formula	symmetry	system	theory	result
scheelite zirconium orthogermanate(001)	-	5.3 Å film	HSE06@PBE	ionization energy 8.7 eV
TaMoCo6	#123	scandium at the tantalum position, 1 in 4	PET-MAD-S 1.6 (machine-learned potential)	substitution energy 0.5 eV